GGA-PBEsol gives the band of the Si-H stretch of SiH bonded to three Si (one mode per cell) at the reacting site after the step SiH3* → SiH* + H2(g) (at two bonded surface atoms (Si-SiH3 and Si-H)) on Si(110) surface with all other sites capped by H (1.3 nm² cell) (remark: the product may have lower forms) a vibrational frequency in the harmonic approximation of 2091 1/cm.
HSE06 (partly with r²SCAN force constants) + T-matrix and Boltzmann transport predicts that a W-on-Al substitution in alpha-alumina (space group R-3c) (charge +3, no free-carrier scattering, 1e20 defects/cm³, averaged over directions) (remark: the same calculation in r2SCAN missed its lab check on dopants that give free carriers; the defect's scattering is probably a little low) has a lattice thermal conductivity κ_L at 300 K including only the force-constant perturbation of the defect of 29.1 W/m-K.
r²SCAN+rVV10 predicts that the reaction Mo(NtBu)2(NMe2)2 → C12H29MoN4* + H* (by C-H scission; Mo(NtBu)2(NMe2)2 = bis(tert-butylimido)bis(dimethylamido)molybdenum) on bare Ru(0001) (1.57 nm² cell) has a d_TS(C–H) of the bond cleaved in the reaction of 1.53 angstrom and a lower bound on the saddle-point imaginary frequency of 994 1/cm.
rev-vdW-DF2 gives MoO2Cl2 on the bare NiAl(110) surface (coverage 1.08 per nm², intact) (remark: the same calculation in r2SCAN+rVV10 missed its lab check) an adsorption energy E_ads (negative = exothermic) of -2.44 eV.
LDA on rescaled PBEsol geometries gives a cobalt disilicide(110) slab (fluorite structure, unreconstructed, terrace ending in a whole Si-Co-Si layer, vicinal to (111), third lowest-energy edge termination in PBEsol at midway chemical potentials, whose least coordinated atom is Co with 4 neighbours, with 1 fewer Si atom per period than the crystal and its terraces would have) (remark: not checked against measurements) a surface formation energy (chemical potentials midway between the pure elements' limits) of 2.98 J/m2.
ωB97M-V//ωB97X-D3(BJ) gives the gas-phase dissociative electron attachment e⁻ + AlMe(OEt) → AlMe + OEt⁻ (remark: not checked against measurements) a reaction threshold energy from thermochemistry at 0 K of 1.61 eV.
r²SCAN predicts that C_i migration in iridium monosilicide (space group Pnma) (at the highest saddle for diffusion within the (100) plane, C next to 2 Si and 2 Ir) has a ħω of C (softer of two modes perpendicular to the path, fixed host) of 71 meV and a ħω of C (stiffer of two modes perpendicular to the path, fixed host) of 95 meV.
PBE0-D3(BJ) on r²SCAN+rVV10 geometries predicts that the reaction Al-O + H2O → Al-OH + H-O of one molecule with one Al-O bond in amorphous phase of MgAl2O4 (at one 1.84 Å bond picked for a low transition state, with the attacked Al bonded to 5 O, and the leaving O to 2 Al and 1 Mg at angles of 94° and 141° to the bond) (remark: barely checked against measurements; a learned potential made the glass; other bonds change too; probably about 0.2 eV too low, to judge by coupled cluster on molecules; the search is unsure in glasses with a metal; leaves out any barrier to the bond's final parting) has a relative TS energy ΔE_TS (w.r.t. the gas-phase reactant and guest-free glass) of -0.08 eV.
HSE predicts that Sn on Hf's site in monoclinic HfO2 (space group P21/c) (in its lowest form at each charge) (remark: not checked against measurements) has a V_rel (q = -2, E_F = VBM) of 15.1 Å3, a relaxation volume at charge -2, Fermi level at the bottom of the conduction band of 15.0 Å3, a slope of defect formation energy vs. (001) biaxial tensile strain, charge state -2, Fermi level at VBM of -288 meV/% and a formation energy change per unit tensile strain under [100] uniaxial stress, q = -2, E_F at the valence band maximum of -165 meV/%.
r²SCAN predicts that an added Sn atom in a-Ta4N5 (relaxed from the largest voids, mean over sites) (remark: a learned potential made the glass) has an electrons lost by Sn at its resting site (Bader analysis) of 0.17 e, a Bader atomic volume of Sn in the relaxed resting position of 20.3 Å3, a magnetic moment of Sn at rest of 0.0 Bohr magnetons and a nearest-neighbor distance of Sn in the relaxed structure of 2.41 angstrom.
HSE06 on r²SCAN geometries predicts that a Zn atom (bonded to 5 O; 2.54 Å from the defect) at interstitial H (charge -1; as a hydroxyl; nearest metals Ga at 2.3 Å, Ga at 2.3 Å, Zn at 2.4 Å, Zn at 2.5 Å and In at 3.2 Å) in InGaZnO4 (amorphous, quench rate = 270 K/ps) (remark: such values missed their lab check; a learned potential made the glass; metals trap two of the electrons, and in HSE06 such forms are almost never as stable as charge +1; includes a lasting rearrangement of the glass; the sign means little, as η is near 1) has a ⁶⁷Zn quadrupolar coupling constant C_Q of -31.1 MHz.
r²SCAN+rVV10 gives 3-hexyne adsorbed on methylated amorphous SiO2 with 2.8 × 10¹⁴ Si-CH3/cm² and 1.4 × 10¹⁴ OH/cm² (SiOCH model) (1.45 nm² cell) (remark: not checked against measurements; one patch of a glass that a learned potential made; the slab may have a lower form) a molecular E_ads, negative for exothermic adsorption of -0.76 eV.
HSE06 on r²SCAN+rVV10 geometries predicts that a free-standing Hf0.5Zr0.5O2 slab (parent phase: monoclinic P21/c, orientation: (100), cation layers: 6) (Hf and Zr in alternate planes, with 1 HF taken up on each face per 27 Å² cell) (remark: not checked against measurements; sensitive to the arrangement of H; the k-mesh can miss a band edge) has a mean ionization potential (IP) of the top and bottom surfaces of 9.12 eV, a mean of the top- and bottom-surface EAs of 3.62 eV and a calculated band gap (counting any surface states) of 5.50 eV.
DD-PBE0 gives the N dopant at the O site of amorphous Ga-Zn-O with cation ratio Ga:Zn = 1:5 (at an O site originally bonded to Ga at 1.84 Å, Zn at 1.96 Å, Zn at 2.06 Å, Zn at 2.15 Å) (remark: a learned potential made the glass; not checked against measurements, and a related check on crystals missed; a single hole may be bound too weakly; one site in one model) an effective U parameter (correlation energy) of 0.09 eV.
transition-state theory on rev-vdW-DF2//r²SCAN+rVV10 gives the reaction [C4H9O3P]H* + Hf(NMe2)4 → [C4H9O3P]Hf(NMe2)3* + HNMe2 (Hf(NMe2)4 = tetrakis(dimethylamido)hafnium) at a full inhibitor layer of butylphosphonic acid (bound by BuPO3H2 → PC4H10O3* + ½ H2; 5.6 per nm²) on bare TiN(100) (1.78 nm² cell, gas at 10 Pa) (remark: not checked against measurements; from a constrained structure, not a true saddle; with estimated vibrations) a log10 of the reaction probability at 250 °C of -74.1.
r²SCAN gives an In atom (with a share of the trapped electrons; neighbours O at 2.06, 2.23, 2.24 and 2.26 Å; nearest metal Zn at 2.73 Å; 4.39 Å from the defect) at interstitial H (charge -1; as a hydroxyl; nearest metals Zn at 2.4 Å, Zn at 2.5 Å, In at 2.5 Å, In at 2.6 Å and In at 2.7 Å) in amorphous In-Zn oxide (In:Zn = 1:1) (remark: such values missed their lab check, which had only other elements; a learned potential made the glass; it may ionize in a larger cell; metals trap two of the electrons, and in HSE06 such forms are almost never as stable as charge +1; includes a lasting rearrangement of the glass) a nuclear quadrupole interaction constant C_Q(¹¹⁵In) of -230 MHz and a quadrupole asymmetry parameter η of 0.55.